r2SCAN + spin-orbit coupling predicts that conduction electrons in strontium hexaboride (Pm-3m) (remark: The undoped crystal's own electrons and holes change the coefficient by 10 μV/K or more up to 10¹⁹ per cm³ at 300 K, up to 10²⁰ at 600 K and up to 10²⁰ at 900 K, and the second set's often at heavier doping and lower temperature too. Those values, of which some even have their sign reversed, hang on the gap, and on giving electrons and holes the same relaxation time. r2SCAN usually makes a gap too narrow. HSE06 gives these bands a gap of 0.41 eV) has a S (300 K, doping 1e+18 cm⁻³) of 3 μV K⁻¹, a S (300 K, doping 1e+19 cm⁻³) of -73 μV K⁻¹ and a S (300 K, doping 1e+20 cm⁻³) of -77 μV K⁻¹.

r2SCAN + spin-orbit coupling gives electrons in anti-CdCl2-type Cs2O (R-3m) a S (300 K, doping 1e+18 cm⁻³) of -369 μV K⁻¹, a S (300 K, doping 1e+19 cm⁻³) of -182 μV K⁻¹ and a S (300 K, doping 1e+20 cm⁻³) of -54 μV K⁻¹.

HSE06 + spin-orbit coupling gives holes in thallium pyrovanadate (P-3m1) a S (300 K, doping 1e+18 cm⁻³) of 436 μV K⁻¹, a S (300 K, doping 1e+19 cm⁻³) of 244 μV K⁻¹, a S (300 K, doping 1e+20 cm⁻³) of 91 μV K⁻¹ and a S (300 K, doping 1e+21 cm⁻³) of 31 μV K⁻¹.

HSE06 + spin-orbit coupling predicts that holes in La3Ga2AlO9 (P-3m1) has a S (300 K, doping 1e+18 cm⁻³) of 726 μV K⁻¹, a S (300 K, doping 1e+19 cm⁻³) of 528 μV K⁻¹, a S (300 K, doping 1e+20 cm⁻³) of 334 μV K⁻¹ and a S (300 K, doping 1e+21 cm⁻³) of 161 μV K⁻¹.

HSE06 + spin-orbit coupling predicts that holes in TaNiB2 (Pnma) has a S (300 K, doping 1e+18 cm⁻³) of 3 μV K⁻¹, a S (300 K, doping 1e+19 cm⁻³) of 4 μV K⁻¹, a S (300 K, doping 1e+20 cm⁻³) of 4 μV K⁻¹ and a S (300 K, doping 1e+21 cm⁻³) of 5 μV K⁻¹.

HSE06 + spin-orbit coupling gives holes in AgMgF3 (R-3c) (remark: The holes are so heavy that they may hop rather than move in bands, which the calculation assumes) a S (300 K, doping 1e+18 cm⁻³) of 867 μV K⁻¹, a S (300 K, doping 1e+19 cm⁻³) of 669 μV K⁻¹, a S (300 K, doping 1e+20 cm⁻³) of 470 μV K⁻¹ and a S (300 K, doping 1e+21 cm⁻³) of 273 μV K⁻¹.

HSE06 + spin-orbit coupling gives conduction electrons in Te2Se (R3m) a S (300 K, doping 1e+18 cm⁻³) of -276 μV K⁻¹, a S (300 K, doping 1e+19 cm⁻³) of -112 μV K⁻¹ and a S (300 K, doping 1e+20 cm⁻³) of -91 μV K⁻¹.

HSE06 + spin-orbit coupling predicts that electrons in MgAl2Se4 (I-4) has a S (300 K, doping 1e+18 cm⁻³) of -381 μV K⁻¹, a S (300 K, doping 1e+19 cm⁻³) of -196 μV K⁻¹, a S (300 K, doping 1e+20 cm⁻³) of -80 μV K⁻¹ and a S (300 K, doping 1e+21 cm⁻³) of -31 μV K⁻¹.

HSE06 + spin-orbit coupling gives holes in InSiTe3 (P-31m) a S (300 K, doping 1e+18 cm⁻³) of 374 μV K⁻¹, a S (300 K, doping 1e+19 cm⁻³) of 195 μV K⁻¹, a S (300 K, doping 1e+20 cm⁻³) of 107 μV K⁻¹ and a S (300 K, doping 1e+21 cm⁻³) of 66 μV K⁻¹.

r2SCAN + spin-orbit coupling predicts that conduction electrons in Al2BiSb (I-42d) (remark: The undoped crystal's own electrons and holes change the coefficient by 10 μV/K or more up to 10¹⁸ per cm³ at 900 K, and the second set's often at heavier doping and lower temperature too. Those values hang on the gap, and on giving electrons and holes the same relaxation time. r2SCAN usually makes a gap too narrow. HSE06 gives these bands a gap of 0.86 eV) has a S (300 K, doping 1e+18 cm⁻³) of -249 μV K⁻¹, a S (300 K, doping 1e+19 cm⁻³) of -193 μV K⁻¹, a S (300 K, doping 1e+20 cm⁻³) of -121 μV K⁻¹ and a S (300 K, doping 1e+21 cm⁻³) of -44 μV K⁻¹.

r2SCAN + spin-orbit coupling gives holes in tin(IV) pyrophosphate (P-1) (remark: The holes are so heavy that they may hop rather than move in bands, which the calculation assumes) a S (300 K, doping 1e+18 cm⁻³) of 739 μV K⁻¹, a S (300 K, doping 1e+19 cm⁻³) of 541 μV K⁻¹, a S (300 K, doping 1e+20 cm⁻³) of 345 μV K⁻¹ and a S (300 K, doping 1e+21 cm⁻³) of 164 μV K⁻¹.

HSE06 + spin-orbit coupling gives holes in Cs2Te3 (Cmc21) a S (300 K, doping 1e+18 cm⁻³) of 670 μV K⁻¹, a S (300 K, doping 1e+19 cm⁻³) of 471 μV K⁻¹, a S (300 K, doping 1e+20 cm⁻³) of 274 μV K⁻¹ and a S (300 K, doping 1e+21 cm⁻³) of 83 μV K⁻¹.

r2SCAN + spin-orbit coupling predicts that conduction electrons in ordered BaHf0.125Ti0.875O3 (I4mm) has a S (300 K, doping 1e+18 cm⁻³) of -528 μV K⁻¹, a S (300 K, doping 1e+19 cm⁻³) of -330 μV K⁻¹, a S (300 K, doping 1e+20 cm⁻³) of -135 μV K⁻¹ and a S (300 K, doping 1e+21 cm⁻³) of -20 μV K⁻¹.

HSE06 + spin-orbit coupling gives holes in Al2Si2O7 (C2/m) a S (300 K, doping 1e+18 cm⁻³) of 764 μV K⁻¹, a S (300 K, doping 1e+19 cm⁻³) of 566 μV K⁻¹, a S (300 K, doping 1e+20 cm⁻³) of 370 μV K⁻¹ and a S (300 K, doping 1e+21 cm⁻³) of 188 μV K⁻¹.

r2SCAN + spin-orbit coupling gives holes in Rb2KScF6 (I4/m) (remark: The holes are so heavy that they may hop rather than move in bands, which the calculation assumes) a S (300 K, doping 1e+18 cm⁻³) of 841 μV K⁻¹, a S (300 K, doping 1e+19 cm⁻³) of 643 μV K⁻¹, a S (300 K, doping 1e+20 cm⁻³) of 444 μV K⁻¹ and a S (300 K, doping 1e+21 cm⁻³) of 246 μV K⁻¹.

r2SCAN + spin-orbit coupling gives conduction electrons in Ba2SeO5 (I4mm) a S (300 K, doping 1e+18 cm⁻³) of -441 μV K⁻¹, a S (300 K, doping 1e+19 cm⁻³) of -248 μV K⁻¹, a S (300 K, doping 1e+20 cm⁻³) of -90 μV K⁻¹ and a S (300 K, doping 1e+21 cm⁻³) of -23 μV K⁻¹.